r2SCAN+D3(BJ)-ATM run on Sn₄PtS₈Se₂ (Cm), 2D slab, 1 ML finished: cleaving energy = 0.23 J/m2
r2SCAN run on lithium magnesium nitride (LiMgN) (F4̄3m), (110) surface, 7.0 Å thick film finished: surface formation energy = 1.48 J/m2
PBEsol run on Ti₄Co₇Ge₆ (Im3̄m), Zr_Ti defect, 1/8 substitution finished: energy of substitution = -0.32 eV
vdW-DF-C09 run on SnGeTe2 (C2), neutral Ge vacancy (site 2 of 3), 36-atom cell finished: theoretical largest Eg near the Fermi energy = 0.413 eV, theoretical energy gap between occupied and unoccupied states = 0.000 eV
LDA run on mercuric selenide (HgSe) (Pmn2₁) (remark: doubtful: it includes the strain energy of another functional's geometry) finished: formation enthalpy = -0.11 eV per atom [measured: HgSe (sphalerite, F-43m): formation enthalpy = -0.304 eV/atom]
r2SCAN run on ZrCoSi (P4/nmm), Al_Si defect, 1/8 substitution finished: lattice constant a = 3.757 angstrom, c-axis length = 6.404 angstrom, average nearest-neighbor distance at the 4-coordinate dopant site = 2.369 angstrom, atomic volume change ΔΩ/Ω0 = 1.104 %
AM05 run on Ir₃Al₄ (R3̄m), V_Al⁰ defect (13-fold site), Al-rich environment, 28 atoms per supercell (remark: doubtful: it includes the strain energy of another functional's geometry) finished: E_f = 3.70 eV
r2SCAN run on Ga₅AlP₃As₃ (P3m1), Hᵢ⁰ defect, 36-atom supercell finished: maximum host-atom displacement = 0.466 angstrom